- trigonal ZnCo5Al3Si6 (zinc cobalt aluminum silicide) [P31m], widely separated impurity pair: PBEsol (remark: doubtful) energy of the pair relative to the two isolated defects 0.446 eV
- monoclinic Sb6S2Te7 [C2/m], I incorporated on the Te sublattice (ITe) (site 2 of 4), 1 in every 21 substituted: BEEF-vdW (remark: doubtful: the cells may differ in a second way, such as a distortion that only some of them made, so their differences needn't come from the stated change) theoretical largest eigenvalue gap in the neighborhood of the Fermi level 0.379 eV
- trigonal RuAgF6 (ruthenium silver fluoride) [P-31c]: r2SCAN maximum atom-resolved spin moment 1.789 Bohr magnetons
- orthorhombic YWC2 (yttrium tungsten carbide) [Pnma], (110) surface, d_slab = 7.2 Å: PBEsol electronic density of states near the Fermi level (within about 0.2 eV) 0.434 states/eV per atom
- orthorhombic Zn-Ir-Pd compound Zn2IrPd5 [Cmmm]: r2SCAN mean atomic volume 14.5 Å3/atom
- TaNbMoMn [F-43m], (110) surface, 8.8 Å film: PBEsol electronic density of states near the Fermi level (within about 0.2 eV) 0.988 states/eV per atom
- monoclinic SrOsO3 (strontium osmium oxide) [C2/m]: r²SCAN+rVV10 theoretical E_gap 0.00 eV
- rhombohedral Sn3Ge3Si8 [R3m], neutral vacant Sn site (VSn) (site 1 of 3), 42-atom simulation cell, with respect to the elemental phases: r²SCAN+SOC (remark: doubtful: it includes the strain energy of another functional's geometry) defect formation enthalpy ΔHf 2.09 eV